Simulation summary

Ir(Me-amd)(CO)2 adsorbed on Al/Ir-terminated IrAl(110) (Me-amd: N,N'-dimethylacetamidinate) was studied in optB88-vdW//rev-vdW-DF2 (remark: the same calculation in rev-vdW-DF2 missed its lab check on binding energies), where its adsorption Gibbs free energy ΔG_ads(T, p) at T = 200 °C and p = 10 Pa, harmonic approximation equals -1.34 eV, its adsorption Gibbs free energy ΔG_ads(T, p) at T = 300 °C and p = 10 Pa, harmonic approximation equals -0.99 eV and its adsorption Gibbs free energy ΔG_ads(T, p) at T = 400 °C and p = 10 Pa, harmonic approximation equals -0.65 eV.

Within r²SCAN+rVV10//rev-vdW-DF2, AlCpCl2 adsorbed on Al-terminated Al3Ti(110) (remark: the same calculation in rev-vdW-DF2 missed its lab check on binding energies) is found to have an adsorption Gibbs free energy ΔG_ads(T, p) at T = 200 °C and p = 10 Pa, harmonic approximation of -0.78 eV, an adsorption Gibbs free energy ΔG_ads(T, p) at T = 300 °C and p = 10 Pa, harmonic approximation of -0.50 eV and an adsorption Gibbs free energy ΔG_ads(T, p) at T = 400 °C and p = 10 Pa, harmonic approximation of -0.23 eV.

Within optB88-vdW//rev-vdW-DF2, SiHF3 adsorbed on Mo(321) (remark: the same calculation in rev-vdW-DF2 missed its lab check on binding energies; some starts fell apart, so it may be short-lived) is found to have an adsorption Gibbs free energy ΔG_ads(T, p) at T = 200 °C and p = 10 Pa, harmonic approximation of 0.70 eV, an adsorption Gibbs free energy ΔG_ads(T, p) at T = 300 °C and p = 10 Pa, harmonic approximation of 0.92 eV and an adsorption Gibbs free energy ΔG_ads(T, p) at T = 400 °C and p = 10 Pa, harmonic approximation of 1.14 eV.

Within r²SCAN+rVV10//rev-vdW-DF2, AlH2F_ads on tungsten (110) (remark: the same calculation in rev-vdW-DF2 missed its lab check on binding energies; some starts fell apart, so it may be short-lived) is found to have an adsorption Gibbs free energy ΔG_ads(T, p) at T = 200 °C and p = 10 Pa, harmonic approximation of -2.55 eV, an adsorption Gibbs free energy ΔG_ads(T, p) at T = 300 °C and p = 10 Pa, harmonic approximation of -2.30 eV and an adsorption Gibbs free energy ΔG_ads(T, p) at T = 400 °C and p = 10 Pa, harmonic approximation of -2.06 eV.